Computed values

With PBE+D3(BJ), we obtain for Ta2MoReS4Te4 [Pm] a Mo–neighbour distance averaged over the 2 closest atoms of 2.422 Å and a Ta–neighbour distance averaged over the 2 closest atoms of 2.440 Å.